| crystal | symmetry | system | method | result | experimental value |
|---|---|---|---|---|---|
| CaAu2Zn2Ga | P-3m1 | - | DFT-r2SCAN | L* 88; CIELAB a* -2; b* coordinate in CIELAB colour space -1; chroma C* 2 | - |
| K₃Ag₂F₇ | No. 68 | - | DFT-r2SCAN | reflectivity at 450 nm 1 %; reflectivity at 550 nm 46 %; reflectivity at 633 nm 70 %; reflectivity at 650 nm 71 % | - |
| Y5As4S | Immm | - | DFT-r2SCAN | plasma energy 3.44 eV; v_F,rms 7.71 ×10⁵ m/s; interconnect figure of merit ρλ 33.0 ×10⁻¹⁶ Ω m²; minimum plasma energy ħω_p 3.21 eV; max. plasma freq. 3.66 eV; ρλ product along the best axis 29.1 ×10⁻¹⁶ Ω m² | - |
| Cd₃SeS₂ | No. 43 | - | r²SCAN+rVV10 | ⟨q_Bader⟩(Cd) 0.89 e; ⟨q_Bader⟩(Se) -0.82 e; ⟨q_Bader⟩(S) -0.93 e | - |
| YCo2Cu | R3m | - | DFT-r2SCAN | modulus of rigidity 41.8 GPa; modulus of elasticity 111 GPa; Poisson's ratio σ 0.33; crystal density 6.82 g/cm³; bulk modulus (K) 103 GPa; universal anisotropy factor A_U 1.7 | - |
| Pt₈B₂P | No. 12 | - | DFT-r2SCAN | B_0 196 GPa | - |
| α'-strontium orthosilicate | - | - | r²SCAN shifted to the HSE06 gap | n_a(589 nm) 1.77; refractive index for 589 nm light polarised parallel to the b-axis 1.74; refractive index for 589 nm light polarised parallel to the c-axis 1.74 | refractive index 1.732 (orthorhombic, at 589 nm, middle principal value) |
| niobium pentabromide (NbBr₅) | No. 2 | - | r²SCAN+rVV10 | d_NN(Nb–Br) 2.42 Å | - |
| Ba₂Mg₃AgSn₄ | No. 115 | 119Sn Mössbauer spectrum | DFT-r2SCAN | average Mössbauer isomer shift (IS) referenced to CaSnO₃ or SnO₂ 2.06 mm/s | - |
| BaAgAs | No. 187 | - | r²SCAN+rVV10 shifted to the HSE06 gap | RI (long-wavelength limit) 3.41; high-frequency dielectric constant 11.6; index of refraction at 589 nm 4.19; birefringence Δn at long wavelengths 0.727; optical birefringence at 589 nm 0.817; absorption threshold for vertical transitions at α = 1 μm⁻¹ 0.71 eV | - |
| ThCr2Si2-type PrCo₂Si₂ | - | - | DFT-r2SCAN | d_NN(Co–Si) 2.28 Å; d_NN(Pr–Si) 3.13 Å | - |
| Ba₂HI₂Cl | No. 115 | - | DFT-HSE06 | computed minimum direct band gap 3.94 eV; computed band gap including spin-orbit coupling 3.86 eV; computed min. direct gap (incl. SOC) 3.86 eV | - |
| Cs₂MnRhS₄ | No. 15 | - | r²SCAN+rVV10 | heat of formation -0.96 eV per atom | - |
| Sc3MnGa2 | Cmmm | - | DFT-r2SCAN | average interband ε₂ between 800 and 2500 nm 19 | - |
| C₉H₉BrCuN₅ | No. 2 | - | r²SCAN+rVV10 | elastic modulus c24 -18.8 GPa; elastic modulus c25 6.3 GPa; elastic modulus c26 -3.6 GPa; elastic modulus c34 -35.6 GPa; elastic modulus c35 9.7 GPa; elastic modulus c36 -6.7 GPa | - |
| Sr₄Ni₃Bi₈ | No. 115 | - | r²SCAN+rVV10 | Sr 4d contribution to N(E_F) in states per eV per Sr atom 0.48; Ni 3d contribution to N(E_F) in states per eV per Ni atom 0.75; Bi 6s contribution to N(E_F) in states per eV per Bi atom 0.015; Bi 6p contribution to N(E_F) in states per eV per Bi atom 0.55 | - |
| CaAs₂ | No. 62 | - | DFT-HSE06 | computed E_gap 0.00 eV | - |
| Hf₆Fe₁₆Si₇ | No. 225 | - | DFT-r2SCAN | Fermi-level density of states g(E_F) in the presence of SOC 0.69 per eV per atom; E_coh (SOC) 5.31 eV per atom | - |
| LiLuCu2F8 | I422 | - | r²SCAN+U | d_NN(Cu–F) 1.90 Å; d_NN(Lu–F) 2.23 Å; d_NN(Li–F) 2.28 Å | - |
| BiSc₃S₆ | No. 11 | - | DFT-r2SCAN | VB1–VB2 splitting 0.07 eV | - |
| SrCuSn₂ | No. 63 | - | DFT-r2SCAN | interband ε_2 at 3 eV 15; interband ε_2 at 5 eV 6.0 | - |
| RbNa₂UCl₆ | No. 146 | - | r²SCAN+U | d_NN(Na–Cl) 2.75 Å; d_NN(U–Cl) 2.78 Å; d_NN(Rb–Cl) 3.19 Å | - |
| FeAlTiO5 | Cmc21 | - | r²SCAN+U | d_NN(Ti–O) 1.82 Å; d_NN(Al–O) 1.83 Å; d_NN(Fe–O) 1.91 Å | - |
| MgTa3Ru4 | Pmmm | 99Ru Mössbauer spectrum | DFT-r2SCAN | ⟨δ⟩ relative to Ru metal -0.11 mm/s | - |
| Hf5MnRu4 | P4/mmm | - | DFT-r2SCAN | Hf 5d contribution to N(E_F) in states per eV per Hf atom 0.15; Mn 3d contribution to N(E_F) in states per eV per Mn atom 1.22; Ru 4d contribution to N(E_F) in states per eV per Ru atom 0.13 | - |
| Ag₂SnF₇ | No. 15 | - | DFT-r2SCAN | mean combined spin moment of each Ag atom and the polarization it induces 0.50 Bohr magnetons | - |
| MnVCl₄ | No. 74 | - | r²SCAN+U | heat of formation -1.63 eV per atom | - |
| C₃₀H₂₆Co₃O₁₆ | No. 2 | - | r²SCAN+rVV10 | conduction-band effective mass 18.00 m0 | - |
| chromium trioxide (CrO₃) | No. 62 | - | r²SCAN+rVV10 | B_0 19 GPa | - |
| Cs₂Li₂PaSe₄ | No. 12 | - | r²SCAN+rVV10 | largest local spin moment inside an integration sphere 0.98 Bohr magnetons | - |
| Cs₃VBr₇ | No. 127 | - | r²SCAN+U+rVV10 | computed minimum direct band gap 0.56 eV | - |
| CuSb₂F₈ | No. 12 | - | r²SCAN+rVV10 | net spin moment 0.00 μB per atom | - |